Computed values

Calculations on Ag substituting for Ge in rutile GeO2 [P42/mnm] (25% Ag) with GGA-PBE yield a lattice constant a of 4.610 Å, a lattice constant c of 2.963 Å, an average of the 6 shortest interatomic distances from the doping site of 2.053 Å and a relative change in volume per atom of 7.591 %.